DFT results

* bare TiN(100), reaction [C6H6N]* + WCl5 → Cl* + [C6H6N]WCl4 at a full inhibitor layer of aniline (bound by aniline → C6H6N* + ½ H2; 4.5 per nm²), 1.78 nm² cell, gas at 10 Pa: transition-state theory on rev-vdW-DF2//r2SCAN+rVV10 (remark: not checked against measurements; from a constrained structure, not a true saddle; in the adsorbed product the ligand only bridges to the surface; the top may be a constrained point on the way into the layer; with estimated vibrations) log10 of the reverse rate constant in s⁻¹ (400 °C) -7.3
* bare Ru(0001), reaction [C8H17S]* + Hf(NMe2)4 → NMe2* + [C8H17S]Hf(NMe2)3 (Hf(NMe2)4 = tetrakis(dimethylamido)hafnium) at a full inhibitor layer of 1-octanethiol (bound by OctSH → C8H17S* + ½ H2; 5.7 per nm²), less one molecule per cell,, 1.57 nm² cell: r2SCAN+rVV10 (remark: not checked against measurements; from a constrained structure, not a true saddle; the reference layer relaxed to a lower form) transition-state energy (relative to the separated reactants) 3.87 eV, activation barrier (from the adsorbed state) 4.49 eV
* NH2/NH-terminated amorphous Si3N4 (4.3 NH2/nm², 4.3 NH/nm²), reaction [C5H7O2]* + Ru(C6H6)(chd) → [C5H7O2]Ru(C6H6)* + chd (Ru(C6H6)(chd) = (benzene)(1,3-cyclohexadiene)ruthenium) at a full inhibitor layer of acetylacetone (enol) (bound by Hacac + NH2* → C5H7O2* + NH3; 3.4 per nm²), cell footprint 1.16 nm², gas pressure set to 10 Pa: transition-state theory on r2SCAN+rVV10 (remark: not checked against measurements; from a constrained structure, not a true saddle; its edge-sharing tetrahedra may be unusually reactive; one patch of a glass that a learned potential made; the products lie above the transition state; the slab has a lower form; with estimated vibrations) log10 of the reaction probability per collision (250 °C) -27.2
* bare W(110) surface, reaction MoF6 → MoF5* + F* at a full inhibitor layer of butanethiol (bound by BuSH → C4H9S* + ½ H2; 6.1 per nm²), less one molecule per cell,, surface cell area 1.48 nm²: r2SCAN+rVV10 (remark: an unconfirmed saddle; the inhibitors move aside, over an unknown barrier; the reference layer relaxed to a lower form) reacting Mo-F distance at the transition state 2.88 Å, reacting F-W distance at the transition state 2.52 Å
* bare Mo(110) surface, MoF6 adsorbed on a full inhibitor layer of acetic acid (bound by AcOH → C2H3O* + O* + ½ H2; 3.9 per nm²), surface cell area 1.54 nm²: transition-state theory on r2SCAN+rVV10 (remark: not checked against measurements; the adsorbed precursor is ionized, so this holds only at about one per cell; with estimated vibrations) Arrhenius activation energy of molecular desorption (400 °C) 1.14 eV, log10 of the prefactor of molecular desorption in s⁻¹ (400 °C) 15.3, log10 of the rate constant of molecular desorption in s⁻¹ (250 °C) 4.3, log10 of the rate constant of molecular desorption in s⁻¹ (400 °C) 6.8, log10 of the rate constant of molecular desorption in s⁻¹ (550 °C) 8.4
* wurtzite CoO(0001) with 5.7 bridging OH per nm² (a model of cobalt's native oxide), reaction C3H9OSi* + H* → C3H10OSi at a full inhibitor layer of (dimethylamino)trimethylsilane (bound by SiMe3(NMe2) + H* → SiC3H9* + C2H7N; 2.8 per nm²), 1.40 nm² cell: r2SCAN+rVV10 (remark: this method missed its lab check on layers' densities and losses) reaction energy (to the adsorbed products) 1.34 eV, reaction energy (to the separated products) 2.57 eV, desorption energy of the gaseous product 1.24 eV
* α-cristobalite SiO2(101) surface with 4.9 Cl atoms per nm², reaction RuO4 → RuO4 (which only trades O with the surface, and is left with no bond to it), cell footprint 1.63 nm², gas pressure set to 10 Pa: transition-state theory on rev-vdW-DF2//r2SCAN+rVV10 (remark: this method missed its lab check on sticking probabilities; with estimated vibrations) log10 of the rate constant of the reaction from the adsorbed state in s⁻¹ (250 °C) -15.0
* H/4H-SiC(0001) (one H on every first-layer Si), reaction RuO4 → RuO3(H)* + O(H)* (in which its Ru-O bond parts, with what it took from the surface in brackets), cell footprint 0.98 nm², gas pressure set to 10 Pa: transition-state theory on HSE06-D3(BJ)//r2SCAN+rVV10 (remark: r2SCAN+rVV10 missed its lab check on sticking probabilities; on the hexagonally stacked one of this polytype's two terraces) log10 of the rate constant of the reaction from the adsorbed state in s⁻¹ (250 °C) 8.2
* pristine cubic TaN(100), distorted, bis(dimethylamino)dimethylsilane adsorbed, cell footprint 1.54 nm², gas pressure set to 10 Pa: transition-state theory on optB88-vdW//r2SCAN+rVV10 (remark: not checked against measurements; a structure isn't fully relaxed; its electronic state is in doubt; the ideal slab's distortion is peculiar to this cell) log10 of the equilibrium fractional coverage by the intact molecule, ignoring reactions (250 °C) 0.0
* a-WO3 with 4.1 OH/nm² (W native oxide model), H2 adsorbed on a full inhibitor layer of butylphosphonic acid (bound by BuPO3H2 + OH* → PC4H10O3* + H2O; 1.4 per nm²), cell footprint 1.46 nm², gas pressure set to 10 Pa: transition-state theory on ωB97M-V//r2SCAN+rVV10 (remark: r2SCAN+rVV10 missed its lab check on layers' densities and losses; one patch of a glass that a learned potential made) log10 of the equilibrium fractional coverage by the intact molecule, ignoring reactions (250 °C) -7.9
* a-HfO2 slab with 6.7 surface OH per nm², trimethylgallium adsorbed on a full inhibitor layer of (dimethylamino)trimethylsilane (bound by SiMe3(NMe2) + H* → SiC3H9* + C2H7N; 2.5 per nm²), cell footprint 1.19 nm², gas pressure set to 10 Pa: transition-state theory on ωB97M-V//r2SCAN+rVV10 (remark: not checked against measurements; one patch of a glass that a learned potential made; with estimated vibrations) log10 of the equilibrium fractional coverage by the intact molecule, ignoring reactions (250 °C) -7.8
* (0001)-oriented hexagonal La2O3 with a hydroxyl-terminated surface carrying 10.0 OH sites per nm², reaction [C6H6N]* + MoCl5 → Cl* + [C6H6N]MoCl4 at a full inhibitor layer of aniline (bound by aniline + OH* → C6H6N* + H2O; 3.3 per nm²), less one molecule per cell,, surface cell area 1.20 nm²: optB88-vdW//r2SCAN+rVV10 (remark: not checked against measurements; the adsorbed precursor is ionized, so this holds only at about one per cell; the slab has a lower form; the surface has many forms, and lower ones may exist) activation barrier (from the adsorbed state) 0.19 eV
* amorphous Ta2O5 with 4.7 OH per nm², reaction Mo(MeCp)(CO)2(NO) → Mo(CO)2(NO)* + MeCp* (Mo(MeCp)(CO)2(NO) = dicarbonyl(methylcyclopentadienyl)(nitrosyl)molybdenum), 1.27 nm² cell: r2SCAN+rVV10 (remark: this method missed its lab check on barriers; one patch of a glass that a learned potential made; the saddle may be that of another motion; the slab has a lower form) activation barrier (from the adsorbed state) 1.86 eV, transition-state energy (relative to the separated reactants) 0.56 eV
* bare Cu(111) surface, reaction Ta(NtBu)(NMe2)3 → C10H26N4Ta* + H* (by C-H scission; Ta(NtBu)(NMe2)3 = (tert-butylimido)tris(dimethylamido)tantalum), cell footprint 1.48 nm², gas pressure set to 10 Pa: transition-state theory on r2SCAN+rVV10 (remark: this method missed its lab check on sticking probabilities; assumes that the H is carried off) log10 of the net rate per site in s⁻¹, ignoring competing reactions (150 °C) 3.5, log10 of the net rate per site in s⁻¹, ignoring competing reactions (250 °C) 4.1, log10 of the net rate per site in s⁻¹, ignoring competing reactions (350 °C) 3.8, log10 of the net rate per site in s⁻¹, ignoring competing reactions (450 °C) 2.9
* bare C54-TiSi2(001), HfCl4 adsorbed on a full inhibitor layer of pyridine (bound by pyridine → C5H4N* + H*; 3.8 per nm²), less one molecule per cell,, 1.57 nm² cell, gas at 10 Pa: transition-state theory on rev-vdW-DF2//r2SCAN+rVV10 (remark: not checked against measurements; the slab has a lower form; with estimated vibrations) log10 of the equilibrium fractional coverage by the intact molecule, ignoring reactions (250 °C) 0.0
* bare Pt(111) surface, MoO2Cl2 adsorbed on a full inhibitor layer of pyridine (bound by pyridine → C5H4N* + ½ H2; 4.2 per nm²), less one molecule per cell,, cell footprint 1.67 nm², gas pressure set to 10 Pa: transition-state theory on optB88-vdW//r2SCAN+rVV10 (remark: not checked against measurements; with estimated vibrations) log10 of the equilibrium fractional coverage by the intact molecule, ignoring reactions (400 °C) -3.3